Computed values

According to PET-OMat-S (machine-learned potential), PbAu4 [I4/mmm, No. 139] has a shear modulus (Hill average) of 4.86 GPa, a Young's modulus (Hill average) of 14.20 GPa and a Poisson's ratio (Hill average) of 0.460.
At the PET-OMat-S (machine-learned potential) level, CdPd2 [P63/mmc, No. 194] shows a shear modulus (Hill average) of 31.96 GPa, a Young's modulus (Hill average) of 88.27 GPa, an elastic constant C11 of 188.1 GPa, an elastic constant C12 of 124.4 GPa, an elastic constant C13 of 57.57 GPa and an elastic constant C33 of 256.4 GPa.